Simulation summary

Compound & Symmetry & Case & Theory & Mean lateral strain ε$_{lat}$ [%] \\
\hline
Hf1 N1 & P6$_{3}$/mmc & uniaxial strain ∥ [0001]: +1.6% & PBE & -0.272 \\
L10 NiFe & P4/mmm & -1.6% uniaxial strain along [001] & PBEsol & 0.598 \\